DFT results

WCu2Al (space group P4/mmm) was studied in DFT (PBEsol), where its electronic density of states near the Fermi level (within about 0.2 eV) equals 0.251 states/eV per atom, its mean magnitude of the group velocity on the Fermi surface equals 6.837 10⁵ m/s, its G_VRH equals 87.23 GPa, its Young's modulus E in the Hill approximation equals 227.1 GPa, its C11 equals 311.8 GPa and its C12 equals 129.5 GPa.
TaVGe (space group Imma) was studied in DFT (PBEsol), where its electronic density of states near the Fermi level (within about 0.2 eV) equals 0.719 states/eV per atom, its G_VRH equals 91.44 GPa, its Young's modulus E in the Hill approximation equals 238.8 GPa, its isotropic Poisson ratio (VRH) equals 0.306, its aggregate compressional wave velocity VP equals 5.343 km/s and its shear sound speed (polycrystalline) equals 2.827 km/s.
Zr2S (space group P63/mmc) (under 10 GPa) was studied in HSE06 hybrid DFT, where its electronic density of states near the Fermi level (within about 0.2 eV) equals 0.291 states/eV per atom.
Within r2SCAN meta-GGA, W2TaS2Se2Te2 (space group P3m1) is found to have an electronic density of states near the Fermi level (within about 0.2 eV) of 0.500 states/eV per atom.
CaPdSn2 (space group Cmcm) (at the lattice parameters of BaPdSn2) was studied in HSEsol, where its electronic density of states near the Fermi level (within about 0.2 eV) equals 0.376 states/eV per atom.
Hf3NbCN2 (space group Imm2) (uniaxial [001] strain of -0.5%) was studied in DFT (PBEsol), where its electronic density of states near the Fermi level (within about 0.2 eV) equals 0.442 states/eV per atom, its strain energy Es equals 0.466 meV per atom and its uniaxial tensile stress (negative in compression) equals -2.076 GPa.
CoNi5 (space group Cmmm) was studied in rMS-RPBEl, where its electronic density of states near the Fermi level (within about 0.2 eV) equals 0.952 states/eV per atom, its spin polarization near EF equals -66.67 % and its largest local spin magnetic moment μ_spin equals 1.803 μB.
Within rev-vdW-DF2, MoTiS2Te2 (space group P-6m2) is found to have an electronic density of states near the Fermi level (within about 0.2 eV) of 0.721 states/eV per atom, a spin polarization near EF of 24.80 % and a largest local spin magnetic moment μ_spin of 0.172 μB.
SmIn2O4Cl (space group P4/mmm) (on the lattice of SmBi2O4Cl) was studied in HSE06 hybrid DFT, where its electronic density of states near the Fermi level (within about 0.2 eV) equals 0.276 states/eV per atom, its spin polarization near EF equals 99.51 % and its largest local spin magnetic moment μ_spin equals 4.988 μB.
Within LAK, anti-ThCr2Si2-type La2BiO2 is found to have an electronic density of states near the Fermi level (within about 0.2 eV) of 0.148 states/eV per atom.
Within r2SCAN meta-GGA, InAsSTe2 (space group Imm2) (at the lattice parameters of InSbSTe2) (remark: doubtful) is found to have an electronic density of states near the Fermi level (within about 0.2 eV) of 0.449 states/eV per atom.
Within SCAN, Mg2Pt3Si (space group R-3m) (at the lattice parameters of Mg2Ni3Si) is found to have an electronic density of states near the Fermi level (within about 0.2 eV) of 0.257 states/eV per atom.
Within HSE06 hybrid DFT, Hf4Mo (space group R-3m) is found to have an electronic density of states near the Fermi level (within about 0.2 eV) of 0.530 states/eV per atom.
Hf2ZrMoN2 (space group Amm2) was studied in r2SCAN+rVV10, where its electronic density of states near the Fermi level (within about 0.2 eV) equals 0.442 states/eV per atom.
Within r2SCAN meta-GGA, PtSn4 (space group Ccce) is found to have an electronic density of states near the Fermi level (within about 0.2 eV) of 0.285 states/eV per atom.
Within HSE06+D3(BJ), In3Se4 (space group R-3m) (under 3 GPa) is found to have an electronic density of states near the Fermi level (within about 0.2 eV) of 0.145 states/eV per atom.
Within r2SCAN meta-GGA, Bi3Te2S2 (space group C2/m) is found to have an electronic density of states near the Fermi level (within about 0.2 eV) of 0.394 states/eV per atom.
Within DFT (PBEsol), WCu5 (space group Amm2) (-4.5% biaxial strain in (100), no Poisson relaxation) is found to have an electronic density of states near the Fermi level (within about 0.2 eV) of 0.501 states/eV per atom, a strain energy Es of 83.87 meV per atom and a direction-averaged in-plane stress σip (positive for tension) of -27.41 GPa.
La2AlSi (space group Amm2) (-4.5% biaxial strain in (010), no Poisson relaxation) was studied in DFT (PBEsol), where its electronic density of states near the Fermi level (within about 0.2 eV) equals 0.675 states/eV per atom, its strain energy Es equals 49.58 meV per atom and its direction-averaged in-plane stress σip (positive for tension) equals -7.358 GPa.
Within DFT (PBEsol), Zr3Ni (space group Pm-3n) is found to have an electronic density of states near the Fermi level (within about 0.2 eV) of 1.315 states/eV per atom.
Ni3AgSn2Sb (space group Cm) (+3% (100) biaxial strain) was studied in DFT (PBEsol), where its electronic density of states near the Fermi level (within about 0.2 eV) equals 0.474 states/eV per atom, its strain energy Es equals 13.44 meV per atom and its direction-averaged in-plane stress σip (positive for tension) equals 4.016 GPa.
Within r2SCAN+D3(BJ), ZrTiTe4 (space group P2/m) (+2% uniaxial strain along [001]) is found to have an electronic density of states near the Fermi level (within about 0.2 eV) of 0.306 states/eV per atom, a strain energy Es of 2.687 meV per atom and a uniaxial tensile stress (negative in compression) of 1.510 GPa.
MnFe3Pd3Ni (space group Pmm2) (under 8 GPa) was studied in r2SCAN meta-GGA, where its electronic density of states near the Fermi level (within about 0.2 eV) equals 0.567 states/eV per atom, its spin polarization near EF equals -53.41 % and its largest local spin magnetic moment μ_spin equals 3.824 μB.
Within HSE06 hybrid DFT, Hf4N3 (space group C2/m) (-3% biaxial strain in the (001) plane) is found to have an electronic density of states near the Fermi level (within about 0.2 eV) of 0.292 states/eV per atom, a strain energy Es of 34.20 meV per atom and a direction-averaged in-plane stress σip (positive for tension) of -14.41 GPa.
Sc4ZrCd5 (space group P4/mmm) was studied in optB88-vdW, where its electronic density of states near the Fermi level (within about 0.2 eV) equals 1.121 states/eV per atom.
HfSTe (space group R-3m) (under 2 GPa) was studied in rev-vdW-DF2, where its electronic density of states near the Fermi level (within about 0.2 eV) equals 0.275 states/eV per atom.
Hf2Mn3Ga (space group R-3m) (under 20 GPa) was studied in vdW-DF-cx, where its electronic density of states near the Fermi level (within about 0.2 eV) equals 0.921 states/eV per atom.
Within MS2, Hf4ZrRh (space group P4/mmm) (uniaxial [001] strain of -0.5%) is found to have an electronic density of states near the Fermi level (within about 0.2 eV) of 1.015 states/eV per atom.
L21 Ni2CuSn (uniaxial [110] strain of +3%) was studied in HSE03, where its electronic density of states near the Fermi level (within about 0.2 eV) equals 0.413 states/eV per atom, its mean magnitude of the group velocity on the Fermi surface equals 8.059 10⁵ m/s, its strain energy Es equals 2.681 meV per atom and its uniaxial tensile stress (negative in compression) equals 1.782 GPa.
Mn2TiS4 (space group Cm) (+1.6% biaxial strain in the (001) plane, other dimensions held) was studied in WC, where its electronic density of states near the Fermi level (within about 0.2 eV) equals 0.560 states/eV per atom, its spin polarization near EF equals 7.74 % and its largest local spin magnetic moment μ_spin equals 4.317 μB.
Within DFT-LDA, In2Si (space group Fm-3m) (remark: doubtful) is found to have an electronic density of states near the Fermi level (within about 0.2 eV) of 0.214 states/eV per atom.
Within PBEsol+SOC, Nb2Fe3Ni (space group R-3m) (uud state) is found to have an electronic density of states near the Fermi level (within about 0.2 eV) of 1.554 states/eV per atom, a largest local spin magnetic moment μ_spin of 0.897 μB, a largest magnitude of the atomic orbital moment μL of 0.030 μB and an energy relative to the FM-initialized state of 78.13 meV per Fe atom.